{"compound": "SbSe₃Y", "space_group": "Pnma", "method": "r2SCAN", "ρ [g/cm^3]": 5.59, "formation energy with respect to competing phases [meV/atom]": 42, "cohesive energy [eV per atom]": 4.05}
{"compound": "BaCaInTe₄Y", "space_group": "P2/m", "method": "r2SCAN", "net magnetic moment μ [μB/atom]": 0.00}